Computed values

Task: estimate the r²SCAN-D4//PBE0-D3(BJ) result for the gas-phase reaction [V(SMe)4]2 → 2 V(SMe)4 (remark: not checked against measurements; a ground state's spin is unsure).
Answer: 298 K dissociation enthalpy 94.7 kJ/mol

Task: estimate the ωB97M-V//PBE0-D3(BJ) result for the gas-phase reaction [AlH2(NMe2)]2 → 2 AlH2(NMe2) (remark: not checked against measurements).
Answer: 298 K dissociation enthalpy 228.9 kJ/mol, ΔG (298 K, 1 bar) 172 kJ/mol, ΔG (500 K, 1 bar) 132 kJ/mol and ΔG (700 K, 1 bar) 94 kJ/mol

Task: estimate the r²SCAN-D4//PBE0-D3(BJ) result for the gas-phase reaction [BCl2(NH2)]2 → 2 BCl2(NH2) (remark: not checked against measurements).
Answer: 298 K dissociation enthalpy 59.0 kJ/mol

Task: estimate the ωB97M-V//PBE0-D3(BJ) result for the gas-phase reaction [Ag(NEtMe)]2 → 2 Ag(NEtMe) (remark: not checked against measurements).
Answer: 298 K dissociation enthalpy 210.1 kJ/mol, ΔG (298 K, 1 bar) 150 kJ/mol, ΔG (500 K, 1 bar) 106 kJ/mol and ΔG (700 K, 1 bar) 64 kJ/mol

Task: estimate the ωB97M-V//PBE0-D3(BJ) result for the gas-phase reaction [Sr(OtBu)2]2 → 2 Sr(OtBu)2 (remark: not checked against measurements).
Answer: 298 K dissociation enthalpy 265.1 kJ/mol, ΔG (298 K, 1 bar) 193 kJ/mol, ΔG (500 K, 1 bar) 142 kJ/mol and ΔG (700 K, 1 bar) 91 kJ/mol

Task: estimate the PBE0-D3(BJ) result for the gas-phase reaction [Sb(OEt)3]2 → 2 Sb(OEt)3 (remark: not checked against measurements).
Answer: 298 K dissociation enthalpy 62.2 kJ/mol and reaction entropy change at 298 K, 1 bar 240 J/(mol K)

Task: estimate the ωB97M-V//PBE0-D3(BJ) result for the gas-phase reaction [In(OMe)]2 → 2 In(OMe) (remark: not checked against measurements).
Answer: 298 K dissociation enthalpy 157.3 kJ/mol, ΔG (298 K, 1 bar) 107 kJ/mol, ΔG (500 K, 1 bar) 72 kJ/mol and ΔG (700 K, 1 bar) 39 kJ/mol

Task: estimate the ωB97M(2)//PBE0-D3(BJ) result for the gas-phase reaction [CuCl]2 → 2 CuCl (remark: not checked against measurements).
Answer: 298 K dissociation enthalpy 224.7 kJ/mol

Task: estimate the r²SCAN-D4//PBE0-D3(BJ) result for the gas-phase reaction [PbBr2]2 → 2 PbBr2 (remark: not checked against measurements).
Answer: 298 K dissociation enthalpy 118.7 kJ/mol

Q: What does r²SCAN-D4//PBE0-D3(BJ) give for the gas-phase reaction [Ba(OEt)2]2 → 2 Ba(OEt)2 (remark: not checked against measurements)?
A: The 298 K dissociation enthalpy is 200.9 kJ/mol.

Task: estimate the ωB97M-V//PBE0-D3(BJ) result for the gas-phase reaction [NbCl5]2 → 2 NbCl5 (remark: not checked against measurements).
Answer: 298 K dissociation enthalpy 55.2 kJ/mol, ΔG (298 K, 1 bar) 1 kJ/mol, ΔG (500 K, 1 bar) -38 kJ/mol and ΔG (700 K, 1 bar) -76 kJ/mol

Q: What does ωB97M(2)//PBE0-D3(BJ) give for the gas-phase reaction [Li(OMe)]2 → 2 Li(OMe) (remark: not checked against measurements)?
A: The 298 K dissociation enthalpy is 235.3 kJ/mol.

Q: What does RPBE//PBE0-D3(BJ) give for the gas-phase reaction Ru2O2F8 → 2 RuOF4 (remark: not checked against measurements)?
A: The Δ_dissH(298 K) is -9.9 kJ/mol.

Q: What does CCSD(T)//PBE0-D3(BJ) give for the gas-phase reaction [InH3]2 → 2 InH3 (remark: not checked against measurements)?
A: The 298 K dissociation enthalpy is 97.3 kJ/mol.

Q: What does PBE0-D3(BJ) give for the gas-phase reaction [IrCl(cod)]2 → 2 IrCl(cod) (cod: 1,5-cyclooctadiene) (remark: not checked against measurements)?
A: The 298 K dissociation enthalpy is 237.4 kJ/mol and the reaction entropy change at 298 K, 1 bar is 221 J/(mol K).

Q: What does r²SCAN-D4//PBE0-D3(BJ) give for the gas-phase reaction [AlH2(OtBu)]2 → 2 AlH2(OtBu) (remark: not checked against measurements)?
A: The 298 K dissociation enthalpy is 264.4 kJ/mol.

Task: estimate the CCSD(T)//PBE0-D3(BJ) result for the gas-phase reaction [MoCl4]2 → 2 MoCl4 (remark: not checked against measurements; a ground state's spin is unsure).
Answer: 298 K dissociation enthalpy 54.7 kJ/mol

Q: What does PBE0-D3(BJ) give for the gas-phase reaction [Ga(NEtMe)3]2 → 2 Ga(NEtMe)3 (remark: not checked against measurements)?
A: The 298 K dissociation enthalpy is 164.4 kJ/mol and the reaction entropy change at 298 K, 1 bar is 253 J/(mol K).

Q: What does CCSD(T)//PBE0-D3(BJ) give for the gas-phase reaction Mo2O4Cl4 → 2 MoO2Cl2 (remark: not checked against measurements)?
A: The Δ_dissH(298 K) is 27.0 kJ/mol.

Q: What does CCSD(T)//PBE0-D3(BJ) give for the gas-phase reaction [Zn(CF3)2]2 → 2 Zn(CF3)2 (remark: not checked against measurements; the dimer is a loose pair)?
A: The 298 K dissociation enthalpy is 54.2 kJ/mol.

Task: estimate the r²SCAN-D4//PBE0-D3(BJ) result for the gas-phase reaction [NiI2]2 → 2 NiI2 (remark: not checked against measurements; a ground state's spin is unsure).
Answer: 298 K dissociation enthalpy 130.8 kJ/mol

Q: What does r²SCAN-D4//PBE0-D3(BJ) give for the gas-phase reaction [Hf(OMe)4]2 → 2 Hf(OMe)4 (remark: not checked against measurements)?
A: The 298 K dissociation enthalpy is 138.8 kJ/mol.

Q: What does r²SCAN-D4//PBE0-D3(BJ) give for the gas-phase reaction [GaMe2(SH)]2 → 2 GaMe2(SH) (remark: not checked against measurements)?
A: The 298 K dissociation enthalpy is 123.6 kJ/mol.

Q: What does r²SCAN-D4//PBE0-D3(BJ) give for the gas-phase reaction [Al(tBu)3]2 → 2 Al(tBu)3 (remark: the dimer is a loose pair)?
A: The 298 K dissociation enthalpy is 43.0 kJ/mol.

Task: estimate the r²SCAN-D4//PBE0-D3(BJ) result for the gas-phase reaction [Sn(NH2)2]2 → 2 Sn(NH2)2 (remark: not checked against measurements).
Answer: 298 K dissociation enthalpy 140.8 kJ/mol

Task: estimate the r²SCAN-D4//PBE0-D3(BJ) result for the gas-phase reaction [Lu(OtBu)3]2 → 2 Lu(OtBu)3 (remark: not checked against measurements).
Answer: 298 K dissociation enthalpy 329.7 kJ/mol

Q: What does PBE0-D3(BJ) give for the gas-phase reaction [Lu(NEtMe)3]2 → 2 Lu(NEtMe)3 (remark: not checked against measurements)?
A: The 298 K dissociation enthalpy is 255.1 kJ/mol and the reaction entropy change at 298 K, 1 bar is 209 J/(mol K).

Q: What does ωB97M-V//PBE0-D3(BJ) give for the gas-phase reaction [AlMe2(NEtMe)]2 → 2 AlMe2(NEtMe) (remark: not checked against measurements)?
A: The 298 K dissociation enthalpy is 234.0 kJ/mol, the ΔG (298 K, 1 bar) is 160 kJ/mol, the ΔG (500 K, 1 bar) is 114 kJ/mol and the ΔG (700 K, 1 bar) is 70 kJ/mol.

Task: estimate the ωB97M(2)//PBE0-D3(BJ) result for the gas-phase reaction [Bi(OH)3]2 → 2 Bi(OH)3 (remark: not checked against measurements).
Answer: 298 K dissociation enthalpy 88.7 kJ/mol

Task: estimate the PBE0-D3(BJ) result for the gas-phase reaction [InBr]2 → 2 InBr.
Answer: 298 K dissociation enthalpy 86.2 kJ/mol and reaction entropy change at 298 K, 1 bar 132 J/(mol K)

Task: estimate the r²SCAN-D4//PBE0-D3(BJ) result for the gas-phase reaction [La(OEt)3]2 → 2 La(OEt)3 (remark: not checked against measurements).
Answer: 298 K dissociation enthalpy 204.8 kJ/mol

Q: What does PBE0-D3(BJ) give for the gas-phase reaction [AlMe2Et]2 → 2 AlMe2Et?
A: The 298 K dissociation enthalpy is 100.1 kJ/mol and the reaction entropy change at 298 K, 1 bar is 251 J/(mol K).